Computed values

Ag(111) on NaTaO3(120) (orthorhombic perovskite structure) / r²SCAN+rVV10 with HSE06 band edges / electron barrier: 0.10 eV
Sb(0001) in contact with AlF3(11−20) (rhombohedral trifluoride type) / r²SCAN+rVV10 with HSE06 band edges / electron barrier: 1.93 eV